Compound  Space group  Case  Method  Result
V3W5  Im-3m  -  r²SCAN+SOC  D(E) averaged from about 0.2 eV below to about 0.2 eV above E_F 0.539 states/eV per atom
SrIrCuZn  #160  -  r²SCAN+SOC  D(E) averaged from about 0.2 eV below to about 0.2 eV above E_F 0.422 states/eV per atom; Fermi velocity averaged over the Fermi surface 4.760 10⁵ m/s
MgNi₂Al  #123  on the lattice of MgPt2Al  LDA  D(E) averaged from about 0.2 eV below to about 0.2 eV above E_F 0.549 states/eV per atom; Fermi velocity averaged over the Fermi surface 4.522 10⁵ m/s
Y₂PdTe  #166  -  HSE06  D(E) averaged from about 0.2 eV below to about 0.2 eV above E_F 0.520 states/eV per atom; Fermi velocity averaged over the Fermi surface 3.871 10⁵ m/s
Pt₂Se₃Te  #156  at 0.5 GPa  LDA  D(E) averaged from about 0.2 eV below to about 0.2 eV above E_F 0.314 states/eV per atom
Ti₃ZnAl₃Si₂  #189  -  mTASK  D(E) averaged from about 0.2 eV below to about 0.2 eV above E_F 0.605 states/eV per atom
CoPdAg₂In  #156  +2.4% biaxial strain in the (0001) plane, other dimensions held  r²SCAN+rVV10  D(E) averaged from about 0.2 eV below to about 0.2 eV above E_F 0.500 states/eV per atom; DOS spin polarization near E_F -26.06 %; highest spin moment of any atom 2.114 μ_B; strain-induced change in total energy 14.81 meV/atom; mean in-plane stress σ_∥ (positive = tensile) 5.138 GPa
NbPdAl  #194  -  r²SCAN  D(E) averaged from about 0.2 eV below to about 0.2 eV above E_F 0.646 states/eV per atom; isotropically averaged Drude plasma energy 5.089 eV; ab-plane unscreened plasma frequency 3.503 eV; ω_p ∥ c 7.291 eV; ρ × λ (directional average) 10.03 10⁻¹⁶ Ω m²; in-plane ρλ product 17.71 10⁻¹⁶ Ω m²